DFT results

PBE run on Ru2TaTi in P4/mmm, under biaxial strain of +1% in the (001) plane (remark: doubtful: the average over energy may be far from the value at the Fermi level itself, and can even change the other way) finished: mean density of states in a window of roughly ±0.2 eV centred on E_F = 0.828 states/eV per atom
HSE06@PBE run on HfO4Zr in P-4m2, +3.38% [110]/[001] shear strain finished: calculated smallest valence-to-conduction band gap at the same k-point = 6.365 eV
r2SCAN run on CGaMo2 MAX phase, under biaxial strain of +2.4% in the (0001) plane finished: mean density of states in a window of roughly ±0.2 eV centred on E_F = 0.532 states/eV per atom
LDA run on Ir2NiSi6 in Immm finished: mean density of states in a window of roughly ±0.2 eV centred on E_F = 0.254 states/eV per atom
r2SCAN run on AsMoP in Cmc2_1, uniaxially strained by +1.2% along [100] finished: a = 3.241 Å, lattice constant b = 11.49 Å, length of lattice vector c = 5.136 Å, D_calc = 7.008 g/cm3, average nearest-neighbor distance = 2.355 Å, shortest center-to-vertex distance in the P coordination polyhedron = 2.289 Å
SevenNet-0 (machine-learned potential) run on GaGe in I-4m2 finished: formation enthalpy = 0.11 eV per atom
PBE run on CoCu4NiSn2 in Amm2, uniaxially strained by +1.2% along [001] finished: mean density of states in a window of roughly ±0.2 eV centred on E_F = 0.575 states/eV per atom, E_strained − E_unstrained = 0.628 meV/atom, uniaxial stress σ (positive in tension) = 1.434 GPa
PBEsol run on Cd3PbS4 in Amm2 finished: cell volume per atom = 27.0 Å³ per atom
PBE run on In2O3S3V2 in C2, AFM, alternating (100) planes finished: mean density of states in a window of roughly ±0.4 eV centred on E_F = 0.457 states/eV per atom, largest local magnetic moment (spin contribution) = 1.187 μB, energy difference E − E_FM (reference initialized as FM) = 76.93 meV per V atom
PBE run on MoS2, 2D sheet finished: CBM depth below vacuum = 4.25 eV
optB88-vdW run on YReFe2Si2 in Cmmm finished: total magnetic moment per atom = 0.54 Bohr magnetons per atom
MACE-MPA-0 (machine-learned potential) run on HfO6PbSr2 in P4/mmm (remark: without LO-TO splitting) finished: top zone-centre optical mode = 736 cm^-1